First-principles data

La2ThPaN4 in P2/m by r2SCAN meta-GGA → heat of formation -1.7 eV atom⁻¹
La₆Co₂Ge in Immm by r2SCAN meta-GGA → density of electronic states at ε_F 0.48 per eV per atom